{"formula": "Ca2PdVO5", "sg": "P-1, #2", "xc": "PBE+U", "volume [A^3/atom]": 12.2}
{"formula": "Sr2HfRuO6", "sg": "I4/m", "case": "-1.2% uniaxial strain along [110]", "xc": "revPBE", "magnetization M [Bohr magnetons per atom]": 0.20}